- TaRh2Au in Pmmn: r²SCAN closest Ta–Rh contact distance 2.71 Å, closest Rh–Au contact distance 2.73 Å
- Pd2AgS in #14: r²SCAN closest Pd–S contact distance 2.30 Å, closest Pd–Ag contact distance 2.80 Å
- C16H20MnN10O4S2 in P-1: r2SCAN+rVV10 closest C–S contact distance 1.63 Å, closest Mn–N contact distance 2.15 Å
- Rb2BaAs2O6 in #12: r²SCAN closest As–O contact distance 1.68 Å, closest Ba–O contact distance 2.64 Å, closest Rb–O contact distance 3.01 Å
- Y5Mo2O12 in #11: r2SCAN+U closest Mo–O contact distance 1.88 Å, closest Y–O contact distance 2.21 Å
- Sc3HfCo8 in #160: r²SCAN distance between nearest cobalt atoms 2.43 Å, closest Sc–Co contact distance 2.83 Å, closest Hf–Co contact distance 2.84 Å
- KCuZrTe3 in #11: r2SCAN+rVV10 closest Cu–Te contact distance 2.60 Å, closest Zr–Te contact distance 2.83 Å, closest K–Te contact distance 3.45 Å
- Ra4Mn3CmO12 in #166: r2SCAN+U closest Mn–O contact distance 1.88 Å, minimum Cm–O interatomic distance 2.22 Å, closest Ra–O contact distance 2.90 Å
- Ca3Ag3Au in #148: r²SCAN distance between nearest silver atoms 2.93 Å, closest Ca–Ag contact distance 2.96 Å, closest Ca–Au contact distance 2.97 Å, distance between nearest gold atoms 3.02 Å
- Nb5Ir4Au in #123: r²SCAN closest Nb–Ir contact distance 2.77 Å, distance between nearest gold atoms 2.86 Å
- Hf4Ga3 in #191: r²SCAN distance between nearest hafnium atoms 2.57 Å, distance between nearest gallium atoms 2.65 Å
- BaCu2GeS4 in #23: r²SCAN closest Cu–S contact distance 2.18 Å, closest Ge–S contact distance 2.24 Å, closest Ba–S contact distance 3.28 Å